DFT results

With DD-PBE0, we obtain for interstitial oxygen in amorphous gallium zinc oxide (Ga:Zn = 1:2) (at a site where it rests at charge 0 as a peroxide ion, with O bonded to Zn at 1.97 Å, Ga at 2.21 Å, Zn at 2.24 Å, and O bonded to Zn at 1.93 Å, Zn at 2.00 Å) (remark: a learned potential made the glass; not checked against measurements, and a related check on crystals missed; a single hole may be bound too weakly; one site in one model) a transition level below conduction band (0/-1) of 1.26 eV and a transition level above valence band (0/-1) of 2.72 eV.

With r²SCAN+rVV10, we obtain for free-standing defect-free h-BN monolayer with one Ti adatom, at 4% biaxial tensile strain (as-landed position, N_sheet = 72 with PBC) a highest filled level relative to the vacuum (on the atom's side) of -3.35 eV and a lowest empty level relative to the vacuum (on the atom's side) of -1.98 eV.

Calculations on a gold interstitial (Auᵢ) in periclase (MgO) with DFT-r2SCAN (remark: the spin is unsure; a lower state may be missing) yield a unpaired electrons (charge +3) of 0.0, a unpaired electrons (charge +2) of 1, a unpaired electrons (charge +1) of 0.0, a unpaired electrons (charge 0) of 1, a unpaired electrons (charge -1) of 0.0 and a local moment on the Au atom (charge +2, in its PAW sphere) of 0.33 μB.

Calculations on Gd-substituted wurtzite GaN (16.7% cation-site substitution) (biaxially strained (-1%) (0001) film, single Ga₄₀Gd₈N₄₈ SQS, coherent polarization reversal through the layered hexagonal phase) with DFT (LDA) (remark: not checked against measurements) yield a switching barrier of 499.6 meV per formula unit and an energy of the reversed state relative to the start, with the dopants left in place of 5.1 meV per formula unit.

Calculations on P_Cu in Cu(100) (site depth 3.6 Å) with rev-vdW-DF2 (remark: this method missed its lab check on pure metals) yield a substitution energy (P taken from gaseous PH3 minus 3/2 H2, Cu returned to solid Cu) of -0.18 eV and a segregation energy (from the like site 5.4 Å deep, negative if this site is favored) of 0.04 eV.

With HSE06 on r²SCAN geometries, we obtain for an O atom (neighbours Zn at 1.94 Å (which has 3 O), Zn at 1.98 Å (4 O), Zn at 2.01 Å (3 O), Zn at 2.04 Å (5 O); 2.34 Å from the defect) at an O vacancy (charge +1; the missing O was bonded to 1 In, 1 Ga and 2 Zn; nearest metals Zn at 1.6 Å, Ga at 1.9 Å, Zn at 2.3 Å, In at 3.0 Å and Ga at 3.2 Å) in a-InGaZnO₄ (remark: a learned potential made the glass; the structure isn't a minimum in HSE06; this form is never the stable one in HSE06) a net s spin on the atom (in its PAW sphere) of 0.008 electrons and a net p spin on the atom (in its PAW sphere) of 0.041 electrons.

Calculations on tris(dimethylamino)(methyl)silane adsorbed on TiN(100) (clean surface) (1.16 nm² supercell) with r²SCAN+rVV10 yield a shortest distance from the molecule's N to the surface's Ti of 2.57 Å, an elongation of the molecule's most stretched Si-N bond on adsorption of 4 % and a net Bader charge of the adsorbed molecule of -0.09 e.

Calculations on an In atom (bonded to 6 O; 3.16 Å from the defect) at interstitial H (charge +1; as a hydroxyl; nearest metals Ga at 2.4 Å, In at 2.6 Å, Ga at 2.9 Å, In at 3.0 Å and In at 3.2 Å) in amorphous indium-gallium oxide (1:1 In:Ga) with DFT-r2SCAN (remark: not checked against measurements; a learned potential made the glass; without the cell's charged background, about 0.2 eV higher per unit of positive charge; with the core hole its sign may differ) yield an initial-state In 1s binding-energy shift (relative to its element's mean in the defect-free film) of 0.54 eV and an initial-state In 1s binding-energy shift (relative to the same atom without the defect) of 0.39 eV.

Calculations on Ir(Me-amd)(CO)₂-based thermal ALD of iridium on iridium (111) with O₃ as the second reactant (doses: 10 Pa for 2 s then 100 Pa for 10 s, with 5 s purges, Me-amd: N,N'-dimethylacetamidinate) with a mean-field microkinetic model on RPBE//rev-vdW-DF2 (worse than guessing on published processes) (remark: this model missed its lab check; the model has no sink for the precursor's carbon, so any that stays limits growth; saturation is unsure, as dense layers rebuild the surface; etching; that may be false, as this functional puts deposition too far uphill; etching may be this functional's error) yield a net Ir growth per cycle (100 °C) of -1.1 atoms/nm², a net Ir growth per cycle (300 °C) of -5.3e+06 atoms/nm² and a net Ir growth per cycle (400 °C) of -4.9e+06 atoms/nm².

Calculations on the C6* ring-to-chain transformation on the (321) surface of molybdenum (chain-C6: a chain of bare carbon atoms, ring-C6: a ring of bare carbon atoms) with r²SCAN+rVV10//rev-vdW-DF2 (remark: the same calculation in rev-vdW-DF2 missed its lab check) yield an activation barrier from the adsorbed reactant of 0.48 eV.

Calculations on an O atom (in CO; bonded to C; one of 2 alike) of reacted dicobalt hexacarbonyl tert-butylacetylene (split into C10H10Co2O4 (on Rh) and 2 × CO (on Rh)) on bare Rh(111) (coverage 1.01 per nm²) with PBEsol ΔSCF on r²SCAN+rVV10 geometries (remark: its lab check passed, but had no case like this; other products may be lower) yield a core-level O 1s binding energy (from the Fermi level, calibrated to one measured line) of 530.41 eV.

Calculations on the gas-phase dissociation MoCp2(OH)⁻ → MoCp(OH) + Cp⁻ with ωB97M-V//ωB97X-D3(BJ) (remark: not checked against measurements) yield a dissociation energy at 0 K of 2.11 eV.

Calculations on Sn-doped InP (F-43m, 7.3×10²⁰ cm⁻³, 3.7% of In sites substituted) (neutral dopant repeated periodically, cell clamped at the dopant-free r2SCAN+rVV10 lattice, SO coupling ignored) with HSE06 on r²SCAN geometries (remark: not checked against measurements; the sampled k-points may miss some valleys) yield a Fermi level above the conduction band edge (undoped host with as many electrons in jellium) of 1.020 eV.

Calculations on the gas-phase dissociative ionization e⁻ + VCl3(SMe) → VCl2(SMe)⁺ (rearranged) + Cl + 2 e⁻ with PBE0-D3(BJ)//ωB97X-D3(BJ) (remark: not checked against measurements) yield a thermochemical threshold energy at 0 K of 11.82 eV.

Calculations on boron-site iron (Fe_{B}) in cubic BN (charge state +1) with DFT-PBEsol (remark: from a small supercell, whose images affect the defect strongly) yield an on-site force constant of Fe (in any direction) of 39.1 eV/Å².

Calculations on the etch step (*O)SiF3 + HF(g) → *OH + SiF4(g) (HF breaking the last Si-O back bond, with a neighbouring group of the surface as the proton's relay; once the site has reacted with 2 HF) on amorphous SiO2 with 4.1 OH per nm² (at a site where one Si atom starts bonded to F at 1.56, F at 1.57, F at 1.57, O at 1.60 Å, 1.45 nm² cell) with HSE06-D3(BJ)//r²SCAN+rVV10 (remark: r2SCAN+rVV10 missed its lab check on barriers; a lower path may exist; one patch of a glass that a learned potential made; one site of one small amorphous model; the surface is metastable, as it has a lower form) yield an activation barrier (from the adsorbed state) of 0.86 eV, a transition-state energy (relative to the separated reactants) of 0.28 eV and a reverse barrier (from the adsorbed products) of 0.72 eV.

With DFT-r2SCAN, we obtain for F on O's site next to a vacancy of O in alpha-Al2O3 (R-3c) (in its lowest form at each charge) (remark: not checked against measurements) a relaxation volume (charge -1, Fermi level at the valence band top) of 8.6 Å³, a relaxation volume (charge -1, Fermi level at the conduction band bottom) of 0.6 Å³, a slope of the formation energy with tensile biaxial strain in the (001) plane (charge -1, Fermi level at the valence band top) of -170 meV/%, a slope of the formation energy with tensile strain under uniaxial stress along [100] (charge -1, Fermi level at the valence band top, minimum over orientations) of -117 meV/% and a slope of the formation energy with tensile strain under uniaxial stress along [100] (charge -1, Fermi level at the valence band top, maximum over orientations) of -3 meV/%.

With HSE06 on r²SCAN geometries, we obtain for an O atom (bonded to 2 In and 1 Ga at 1.84 to 2.26 Å) in amorphous oxide with a metal composition of In:Ga:Zn = 2:2:1 (quenched, defect-free, sample ID 3) (remark: such values missed their lab check; a learned potential made the glass) a quadrupole coupling C_Q of ¹⁷O of 4.85 MHz.

Calculations on Lu₅In₃ (P6₃/mcm) (crystal structure from r2SCAN) with HSE06 + Boltzmann transport with a constant mean free path (remark: the same calculation in r2SCAN missed its lab check; a lower, magnetic state may exist; a component's sign depends on the scattering that is assumed) yield an ordinary weak-field Hall coefficient at 295 K (negative if electron-like) (field along a) of 4.99 ×10⁻¹⁰ m³/C, an ordinary weak-field Hall coefficient at 295 K (negative if electron-like) (field along c) of -1.69 ×10⁻¹⁰ m³/C and an ordinary weak-field Hall coefficient at 295 K (negative if electron-like) (averaged over directions) of 2.76 ×10⁻¹⁰ m³/C.

Calculations on N₂O/fluorinated w-ZnO(10-10) (11.9 F nm⁻²) (molecular adsorption, coverage 0.75 nm⁻²) with r²SCAN+rVV10 (remark: the surface is metastable, as it has a lower form) yield a shortest nonbonded distance from adsorbate O to surface Zn of 2.66 Å, a largest change in N-O bond length on adsorption of 0.009 Å and a largest change in N-N bond length on adsorption of -0.006 Å.

Calculations on perovskite CaZrO3 ((110) film at +2% biaxial strain, space group Pnma, pseudocubic axes a ≤ b) with DFT-PBEsol (remark: not checked against measurements) yield a lattice constant a of 3.982 Å, a lattice constant b of 3.982 Å, a lattice constant c of 4.071 Å, a volume per formula unit of 64.50 Å³, a mean bond angle at the anions that join octahedra of 145.2 degrees and a largest deviation of a cell angle from 90° of 2.6 degrees.

With PBE0-D3(BJ)//ωB97X-D3(BJ), we obtain for the gas-phase ion-pair formation e⁻ + BH3(thf) → BH2(thf)⁺ + H⁻ + e⁻ (thf: tetrahydrofuran) (remark: not checked against measurements) a thermochemical threshold energy at 0 K of 8.33 eV.

Calculations on (cyclopentadienyl)tris(dimethylamido)hafnium adsorbed on non-crystalline Si₃N₄ with areal densities of 4.3 F and 4.3 NH per square nanometre (1.16 nm² supercell) with transition-state theory on ωB97M-V//r²SCAN+rVV10 (remark: not checked against measurements; one patch of a glass that a learned potential made; the adsorbed molecule has a nearly broken bond; the slab has a lower form) yield a log10 of the rate constant of molecular desorption in s⁻¹ (150 °C) of 8.4, a log10 of the rate constant of molecular desorption in s⁻¹ (250 °C) of 11.1 and a log10 of the rate constant of molecular desorption in s⁻¹ (350 °C) of 12.9.

With PBE0-D3(BJ)//ωB97X-D3(BJ), we obtain for the gas-phase dissociative electron attachment e⁻ + PMe2 → PMe⁻ + CH3 (remark: not checked against measurements) a thermochemical threshold energy at 0 K of 2.34 eV.

With PBE0-D3(BJ)//ωB97X-D3(BJ), we obtain for the gas-phase dissociative ionization e⁻ + ZrOCl → ZrO + Cl⁺ + 2 e⁻ (remark: not checked against measurements; a ground state's spin is unsure) a thermochemical threshold energy at 0 K of 17.86 eV.

Calculations on the reaction Cl* + H* → HCl(g) (recombinative desorption) at neighbouring atoms of two dimers in one row (Si-Cl and Si-H) on otherwise clean Si(001)-2×1 with one Ga atom substituted at the nearest equivalent top-layer site that is not bonded to the site (2.36 nm² surface cell) with transition-state theory on rev-vdW-DF2//r²SCAN+rVV10 (remark: r2SCAN+rVV10 missed its lab check on barriers; the products lie above the transition state; the saddle may be that of another motion) yield a log10 of the rate constant of crossing the barrier in s⁻¹ (400 °C) of -1.0, a log10 of the rate constant of crossing the barrier in s⁻¹ (600 °C) of 2.7, a log10 of the rate constant of crossing the barrier in s⁻¹ (800 °C) of 5.0 and a log10 of the rate constant of crossing the barrier in s⁻¹ (1000 °C) of 6.5.

Calculations on Zr(NMe2)4 adsorbed on chlorinated monoclinic HfO2(-111), with 2.3 terminal Cl and 6.9 bridging Cl per nm² (coverage 0.76 per nm², intact) with RPBE-D3//r²SCAN+rVV10 (remark: not checked against measurements) yield an adsorption energy (negative if bound) of -0.77 eV.

Calculations on the dissociation of HSO₄⁻ into H⁺ and SO₄²⁻ in water (ligand, in any protonation state: sulfate) with PBE0-D3(BJ)/SMD//B3LYP-D4 with 12 explicit outer waters (remark: the method's mean absolute error on like measurements is 1.6 log units) yield a pKa at 25 °C of 2.9.

Calculations on the reaction 2 P (top layer) → P2(g) + a dimer vacancy (desorption of a group V dimer) at the two atoms of one dimer (bare P and bare P) on clean Si(001)-2×1, strained by −3.0% in its plane, with its top layer of P (2.22 nm² surface cell) with r²SCAN+rVV10 (remark: for the first to leave a perfect terrace) yield a zero-point correction to the reaction energy (to the separated products) of -0.10 eV.

Calculations on the gas-phase dissociative electron attachment e⁻ + MgMe(OH) → MgMe + OH⁻ with ωB97M-V//ωB97X-D3(BJ) (remark: not checked against measurements) yield a thermochemical threshold energy at 0 K of 3.07 eV.

With DFT-HSE06, we obtain for interstitial silicon (Siᵢ) in zinc-blende Si₀.₅Ge₀.₅ (F-43m) (chemically ordered alloy, total spin moment of 1 μ_B in the +1 charge state and 0 μ_B in the 0 charge state) (remark: one charge is never the lowest (negative U); one vibration describes it poorly; from an extrapolated curve; such barriers missed their lab check, and real ones can be far lower) a classical capture barrier from the configuration-coordinate curves (electron capture at charge +1) of 0.48 eV.

With r²SCAN+rVV10, we obtain for rutile-phase TiO₂ containing 2 Sc in place of Ti and 1 vacant O site per 8 formula units (lowest-energy configuration found, (110) film epitaxially strained to MoO₂, space group Cm) (remark: not checked against measurements; for one orientation of the dopants) a mean bond length of Ti of 1.895 Å, a shortest bond of Ti of 1.710 Å, an effective coordination number of Ti of 4.9, a largest displacement of Ti from its ideal site of 0.53 Å, a mean bond length of Sc of 2.042 Å and a shortest bond of Sc of 2.027 Å.